DFT results

Task: estimate the r2SCAN+rVV10 result for the reaction O-H* + SiH2I2 → O-SiH2I* + HI at a full inhibitor layer of (dimethylamino)trimethylsilane (bound by SiMe3(NMe2) + H* → SiC3H9* + C2H7N; 2.8 per nm²) on amorphous SiO2 surface with an OH density of 4.1 nm⁻² (1.45 nm² cell) (remark: one patch of a glass that a learned potential made; the slab has a lower form).
Answer: transition-state Bader charge of the reacting O atom -1.54 e, transition-state Bader charge of the reacting H atom 0.61 e, transition-state Bader charge of the reacting Si atom 2.51 e and transition-state Bader charge of the reacting I atom -0.49 e

Q: What does r2SCAN+rVV10 give for the reaction O-H* + Y(MeCp)3 → O-Y(MeCp)2* + MeCpH (Y(MeCp)3 = tris(methylcyclopentadienyl)yttrium) at a full inhibitor layer of aniline (bound by aniline + OH* → C6H6N* + H2O; 4.2 per nm²), less one molecule per cell, on amorphous HfO2 surface with an OH density of 6.7 nm⁻² (1.19 nm² cell) (remark: a surface atom is drawn up, over an unknown barrier; an unconfirmed saddle; one patch of a glass that a learned potential made)?
A: The transition-state Bader charge of the reacting O atom is -1.28 e, the transition-state Bader charge of the reacting H atom is 0.40 e, the transition-state Bader charge of the reacting Y atom is 2.02 e and the transition-state Bader charge of the reacting C atom is -0.21 e.